* oxidative addition MoI4(g) + SiH4(g) → MoH(SiH3)I4(g): transition-state theory with Eckart tunneling on r2SCAN-D4//ωB97X-D3(BJ) (remark: the same calculation in ωB97M-V missed its lab check on rates; part of the path wasn't followed, so the barrier may be higher; needs a change of spin, so may be far slower; may be far slower at low pressure; a path in another spin may be far faster) log10 of the rate constant in cm³ molecule⁻¹ s⁻¹ (100 °C, singlet path, high-pressure limit) -34.8, log10 of the rate constant in cm³ molecule⁻¹ s⁻¹ (200 °C, singlet path, high-pressure limit) -30.2, log10 of the rate constant in cm³ molecule⁻¹ s⁻¹ (300 °C, singlet path, high-pressure limit) -27.1, log10 of the rate constant in cm³ molecule⁻¹ s⁻¹ (400 °C, singlet path, high-pressure limit) -25.0
* amorphous oxide with a metal composition of In:Ga:Zn = 1:3:6, Ga atom (bonded to 5 O at 1.88 to 2.05 Å), defect-free, quenched sample 2: HSE06 on r2SCAN geometries (remark: such values missed their lab check; a learned potential made the glass) quadrupole coupling C_Q of ⁷¹Ga 18.0 MHz
* monoclinic HfO2(010) between Pt(111) electrodes, Hf atom (bonded to 4 O at 1.97 to 2.12 Å and 2 Pt at 2.67 to 3.29 Å; 2.7 Å into the monoclinic HfO2(010) from the electrode's outer plane) in a stack: PBEsol ΔSCF on r2SCAN geometries (remark: atoms' shifts narrowly missed their lab check; one small model of the interface; the oxide's binding energies are probably too high) difference of the Hf 4f binding energy from that of gaseous HfF4 (the solid's counted from the Fermi level, and the gas's from the vacuum level) -9.08 eV
* amorphous Al2O3 with 7.2×10¹⁴ OH/cm², reaction O-H* + RuCp2 → O-Ru(C5H5)* + CpH (RuCp2 = bis(cyclopentadienyl)ruthenium), 1.11 nm² cell: ωB97M-V//r2SCAN+rVV10 (remark: r2SCAN+rVV10 missed its lab check on barriers; one patch of a glass that a learned potential made; the slab has a lower form) activation barrier (from the adsorbed state) 2.37 eV, transition-state energy (relative to the separated reactants) 1.41 eV
* amorphous oxide with a metal composition of In:Ga:Zn = 2:2:1, O atom (bonded to 1 In and 2 Ga at 1.81 to 2.18 Å), defect-free, quenched sample 1: r2SCAN meta-GGA (remark: such values missed their lab check; a learned potential made the glass) quadrupole coupling C_Q of ¹⁷O 6.10 MHz, field-gradient asymmetry η 0.15
* F-terminated m-HfO2(-111) (18.3 F nm⁻²), reaction Hf(NMe2)* + F* + Ga(NMe2)3(g) → Hf(NMe2)2* + GaF(NMe2)2(g) at a top Hf atom (originally bonded to already come out onto the surface, 6.3 Å from its site, and has 6 F), in a rebuilt form of the surface, 1.31 nm² cell: r2SCAN+rVV10 (remark: not checked against measurements; the surface has many rebuilt forms, and lower ones may exist; the surface is metastable, as it has a lower form) reaction energy of the ligand's uptake 0.40 eV
* the gas-phase dissociation GeH2F2 → GeH2F + F: CCSD(T)//ωB97X-D3(BJ) (remark: not checked against measurements) bond dissociation energy at 0 K 5.60 eV
* the gas-phase dissociative electron attachment e⁻ + AlMe(OMe)2 → AlMe(OMe)⁻ + OCH3: CCSD(T)//ωB97X-D3(BJ) (remark: not checked against measurements) thermochemical threshold energy at 0 K 3.84 eV
* H-H bond scission in adsorbed H2 to give 2 H* on Ru(10-15) precovered by 11.8 O nm⁻², 1.35 nm² cell: rev-vdW-DF2 (remark: not checked against measurements; the search may have missed a lower arrangement of the layer) reaction energy (each species adsorbed separately) 0.09 eV
* amorphous InGaZnO4, O atom (bonded to 2 In and 2 Zn; 3.18 Å from the defect) at an O vacancy holding one H (charge +1; as H on metal; the missing O was bonded to 2 Ga and 1 Zn; nearest metals Ga at 1.9 Å, Zn at 2.4 Å, Ga at 2.9 Å, Ga at 3.0 Å and In at 3.5 Å): r2SCAN meta-GGA (remark: not checked against measurements; a learned potential made the glass; without the cell's charged background, about 0.2 eV higher per unit of positive charge; with the core hole its sign may differ) initial-state O 1s binding-energy shift (relative to its element's mean in the defect-free film) -0.72 eV, initial-state O 1s binding-energy shift (relative to the same atom without the defect) -0.01 eV
* CH3N(a) → CH3(a) + N(a) on the Ir(111) facet: r2SCAN+rVV10//rev-vdW-DF2 (remark: the same calculation in rev-vdW-DF2 missed its lab check) activation barrier from the adsorbed reactant 1.79 eV
* Sn(NMe2)4 adsorbed on bare cubic TaN(100), distorted, coverage 0.65 per nm², intact: r2SCAN+rVV10 (remark: the thin slab distorts; the surface is metastable, as it has a lower form; at best metastable, as a reacted form is lower in r2SCAN+rVV10) deformation energy of the surface 0.48 eV, deformation energy of the adsorbate 1.58 eV, interaction energy of the deformed adsorbate and surface -5.64 eV, nonlocal dispersion term of the adsorption energy -1.21 eV
* TaSi2 [P6422], (10-12) face, outer planes as cut: TaSi/Si/Si/Si at depths of 0.0/0.4/0.8/0.9 Å: rev-vdW-DF2 (remark: not checked against measurements) work function 4.55 eV; vs experiment: TaSi2 (P6222): work function 4.71 eV (298 K)
* zircon-type ZrSiO4, copper in an interstitial position (Cu_i): r2SCAN with HSE06 band edges (remark: a lower state may be missing; the carriers may be the host's own; such peaks were too low in GaN) emission peak if radiative (electron capture at charge +2) 3.08 eV
* carbon-doped oxide (SiCOH) with two CH3 for every three Si (amorphous Si27C18O45H54 model), one Ne atom, at one cell's bottleneck, centred 1.91 Å from the nearest atom of the undisturbed glass, closest contact Ne to H 2.45 Å: r2SCAN on r2SCAN+rVV10 geometries (remark: not checked against measurements; the glass is a bond-switching model; a lower path may be missing) barrier to permeation (highest point of the easiest path through the glass, relative to the free gas) 0.06 eV, barrier to diffusion (highest point of the easiest path through the glass, relative to the lowest site) 0.12 eV
* lone Cu atom on a substrate-free pristine InSe single layer, where it lands, in a periodic sheet of 64 atoms: r2SCAN+rVV10 (remark: the spin state depends on the k-mesh) highest filled level relative to the vacuum (on the atom's side) -4.29 eV, lowest empty level relative to the vacuum (on the atom's side) -4.22 eV
* amorphous Al2O3 on amorphous InGaZnO4, O atom (bonded to 2 Al at 1.70 to 1.75 Å and 1 In at 2.15 Å; 0.5 Å into the amorphous InGaZnO4 from the interface) in a stack: HSE06 ΔSCF (remark: atoms' shifts narrowly missed their lab check; one small model of the interface) core-level O 1s binding-energy shift (relative to the mean line inside the amorphous InGaZnO4) -0.15 eV
* uncovered Cu(111) compared with a SiOCH surrogate, methylated amorphous SiO2 carrying 2.8 Si-bound CH3 and 1.4 OH per nm², initial uptake of RuO4 after the inhibitor butanoic acid (100 Pa; a layer with a one-molecule gap in each cell wherever it stays, which leaves SiOCH with none), precursor at 10 Pa: transition-state theory on optB88-vdW//r2SCAN+rVV10 (no better than guessing on published processes) (remark: r2SCAN+rVV10 missed its lab check on sticking probabilities; first steps on ideal surfaces, not a film's selectivity; one patch of a glass that a learned potential made; the slab may have a lower form; this approach missed its lab check on selectivity; uptake on Cu(111) is rough; uptake on SiOCH may be too low) log10 of the uptake rate on Cu(111) over that on SiOCH (150 °C) 12.0, log10 of the uptake rate on Cu(111) over that on SiOCH (250 °C) 10.5, log10 of the uptake rate on Cu(111) over that on SiOCH (350 °C) 9.3
* diamond cubic Si [Fd-3m], Mg on Si's site, net spin 3 μB at charge +1 and 2 μB at charge 0: r2SCAN meta-GGA (remark: the spin is unsure; one charge would lose its carrier to a band; such barriers missed their lab check, and real ones can be far lower) classical capture barrier from the configuration-coordinate curves (hole capture at charge 0) 0.01 eV, Marcus capture barrier (hole capture at charge 0) 0.01 eV
* amorphous oxide with a metal composition of In:Ga:Zn = 5:1:6, In atom (bonded to 6 O at 2.13 to 2.27 Å) (the higher in coupling of 2 such), defect-free, quenched sample 1: LAK on r2SCAN geometries (remark: such values missed their lab check, which had only other elements; a learned potential made the glass) quadrupole coupling C_Q of ¹¹⁵In 70 MHz
* amorphous oxide with a metal composition of In:Ga:Zn = 2:1:1, O atom (bonded to 1 In and 2 Zn; 3.44 Å from the defect) at an O vacancy holding one H (charge -1; as H on metal; the missing O was bonded to 1 Ga and 2 Zn; nearest metals Zn at 1.6 Å, Ga at 1.6 Å, Zn at 2.2 Å, Zn at 2.6 Å and In at 3.3 Å): LAK on r2SCAN geometries (remark: such values missed their lab check; a learned potential made the glass; the structure isn't a minimum in HSE06; it may ionize in a larger cell; metals trap two of the electrons, and in HSE06 such forms are almost never as stable as charge +1) quadrupole coupling C_Q of ¹⁷O 4.37 MHz
* single Ir adatom on a pseudomorphic Ir monolayer on Cu(111): r2SCAN+rVV10 (remark: not checked against measurements; the adatom is partly embedded, or the surface buckles under it; the added element's arrangement is assumed) hopping diffusion barrier in the easiest direction 0.261 eV, barrier for exchange with a surface atom 0.696 eV
* amorphous Ga-Zn-O with Ga:Zn = 1:5, Zn atom (bonded to 4 O; 3.97 Å from the defect) at an O vacancy (charge 0; the missing O was bonded to 4 Zn; nearest metals Zn at 1.5 Å, Zn at 1.6 Å, Zn at 2.3 Å, Zn at 2.4 Å and Zn at 3.6 Å): HSE06 on r2SCAN geometries (remark: such values missed their lab check; a learned potential made the glass) quadrupole coupling C_Q of ⁶⁷Zn 19.7 MHz
* an isolated pair of neutral Ga and Pb atoms, lowest electronic state found, the interaction energy over the bare nuclei's repulsion: scalar-relativistic r2SCAN (remark: not checked against measurements; lacks spin-orbit coupling, which matters here) screening function (1.8 Å apart) 0.000241, screening function (2 Å apart) 5.75e-05, screening function (2.2 Å apart) -5.73e-05, screening function (2.4 Å apart) -0.000122
* Ge–Si bond oxidation in GeH(SiH3)2-SiH3 (SiGe model cluster) by aqueous HO2⁻, 3 further explicit waters, etchant at 1 mol/L, multistep oxidation: ωB97M-V/SMD//B3LYP-D4 (remark: this method missed its lab check; no saddle was found, so a constrained structure stands in for it) electronic energy of the second transition state relative to the separated reactants (Ge-Si breaks) -39.1 kJ/mol
* amorphous Ta2O5 with 4.7×10¹⁴ OH/cm², reaction O-H* + Ru(EtCp)2 → O-Ru(EtCp)* + EtCpH (Ru(EtCp)2 = bis(ethylcyclopentadienyl)ruthenium) at a full inhibitor layer of aniline (bound by aniline + OH* → C6H6N* + H2O; 3.9 per nm²), less one molecule per cell,, 1.27 nm² cell: r2SCAN+rVV10 (remark: not checked against measurements; one patch of a glass that a learned potential made; the slab has a lower form) reaction energy (from the separated reactants to the adsorbed products) 0.26 eV, reaction energy (from the separated reactants to the separated products) 2.13 eV
* tetragonal BaTiO3 [P4mm], arsenic in an interstitial position (As_i): HSE06 hybrid DFT (remark: the perfect host is probably unstable at 0 K; a lower state may be missing; this method missed its lab check) highest stable charge 5 e, lowest stable charge -1 e
* rock-salt Al0.67Sc0.33N co-doped with 8.33 at.% Mg and 8.33 at.% Hf (cation basis), stress-free, one quasi-random Al24Sc16Hf4Mg4N48 cell: r2SCAN+rVV10 (remark: not checked against measurements) lattice constant a 4.284 Å
* 4H-SiC(0001) that is otherwise covered with H, reaction B(CH3)3(g) → B(CH3)2* + CH3* (dissociative adsorption) at two neighbouring top atoms (bare Si and bare Si), 0.98 nm² cell: ωB97M-V//r2SCAN+rVV10 (remark: r2SCAN+rVV10 missed its lab check on barriers; a spin crossing wasn't calculated) activation barrier (from the adsorbed state) 0.08 eV, reverse barrier 2.06 eV, overall barrier (largest rise from any state to a later one) 0.08 eV
* the reaction CH3CH2CH2CH2* → CH3CH2CH2CH* + H* on Co/Si-terminated CoSi(100): harmonic transition-state theory on rev-vdW-DF2 (remark: this method missed its lab check on barriers) log10 of the forward rate constant in s⁻¹ (200 °C) 7.9, log10 of the forward rate constant in s⁻¹ (300 °C) 8.7, log10 of the forward rate constant in s⁻¹ (400 °C) 9.3, log10 of the backward rate constant in s⁻¹ (300 °C, per site at unit coverages) 11.7
* gas-phase dissociation Ga(allyl)Me⁻ → Ga(allyl)⁻ (rearranged) + CH3: ωB97M-V//ωB97X-D3(BJ) (remark: not checked against measurements) dissociation energy at 0 K 2.52 eV
* H2PO4⁻-mediated hydrolysis of the Si–O linkage in the SiO2 model compound Si(OSiH3)(OH)2-OSiH3 under aqueous conditions, 3 further explicit waters, etchant at 1 mol/L, associative path: ωB97M-V/C-PCM//B3LYP-D4 (remark: this method missed its lab check) Gibbs energy of the reactant complex relative to the separated reactants (25 °C) 9.6 kJ/mol, Gibbs energy of the first transition state relative to the separated reactants (Si-O forms, 25 °C) 58.8 kJ/mol, Gibbs energy of the first intermediate relative to the separated reactants (adduct, 25 °C) 48.7 kJ/mol, Gibbs energy of the second intermediate relative to the separated reactants (adduct, 25 °C) 46.7 kJ/mol, Gibbs energy of the third transition state relative to the separated reactants (Si-O breaks and H transfer, 25 °C) 54.0 kJ/mol, Gibbs energy of the product complex relative to the separated reactants (25 °C) 22.9 kJ/mol